ZrICl₄ (#5)
functional: optB86b-vdW
net magnetic moment: 0.00 μB per atom

NbWB4 (P6/mmm)
functional: r2SCAN meta-GGA
formation energy: -0.40 eV per atom

SnClF (#62)
functional: r²SCAN+rVV10
highest vibration at Γ, without the longitudinal shift: 341 cm⁻¹

Zr(SO4)2 (Pnma), no spin
functional: r2SCAN meta-GGA
density: 3.63 g/cm³
cohesive energy: 5.16 eV/atom
experiment: Zr(SO4)2 (α, Pnma): density = 3.71 g/cm³ (single crystal, direct density measurement)

Mg2ThSiN4 (I-42m)
functional: r2SCAN meta-GGA
static dielectric constant: 28.2

Na5BaPbBi (R3m)
functional: r²SCAN+rVV10
net magnetic moment: 0.00 μB per atom

CaZnAs₄ (#22)
functional: r2SCAN meta-GGA
theoretical least direct gap: 1.08 eV

MnS (#194)
functional: r²SCAN+rVV10, averaged at 300 K
mean hole mass: 0.44 mₑ

LiCuP (#139)
functional: DFT (PBEsol)
formation energy: -0.30 eV per atom

YPO4 (I-42m)
functional: r2SCAN meta-GGA
remark: the crystal is unstable
energy given off in reacting with ice: 0.18 eV per molecule

LuInGa₂O₆ (#157)
functional: r2SCAN meta-GGA
volume: 11.6 Å³ per atom

Ag₃TeS₃I (#160)
functional: an independent-particle absorption spectrum (r²SCAN+rVV10, shifted to HSE06's gap)
birefringence at 589 nm: 0.144
refractive index at 589 nm: 3.09
theoretical height of the onset of absorption above the band gap: 0.23 eV

Cu₂InCrS₄ (#6)
functional: r2SCAN meta-GGA
formation energy: -0.63 eV per atom

δ-Pd2Al3 (P-3m1)
functional: rev-vdW-DF2
volume: 16.0 Å³ per atom

BeSnF4 (C2)
functional: DD-RSH-CAM with spin-orbit coupling
theoretical band gap: 7.68 eV

ReAlB (#63)
functional: r²SCAN+rVV10
net magnetic moment: 0.00 μB per atom